DFT results

Zn3Pd3Mg5Y (space group Imm2) by PBEsol => lowest optical phonon frequency at Γ (imaginary shown as negative) -29.57 1/cm
Cu6Mg2B (space group Fm-3m) by LDA => lowest optical phonon frequency at Γ (imaginary shown as negative) 93.79 1/cm
CdGe2Cl6 (space group C2/m) by r²SCAN+rVV10 => lowest optical phonon frequency at Γ (imaginary shown as negative) -70.58 1/cm
ZnMgO2 (space group R3m), (0001) biaxial strain, ε = +1% by PBEsol => lowest optical phonon frequency at Γ (imaginary shown as negative) 119.4 1/cm, Tr(κL)/3 at 300 K 39.96 W m-1 K-1, κL perpendicular to c at 300 K 45.94 W m-1 K-1, lattice thermal conductivity κL along c at 300 K 28.00 W m-1 K-1, Tr(κL)/3 at 300 K with zero isotopic mass variance 43.29 W m-1 K-1